- Lu₂Ac₂TeS₅ (Amm2): HSE06 ΔE_mix vs. Cmcm AcLuS₃ and Cmcm AcLuTe₃ 61.45 meV/atom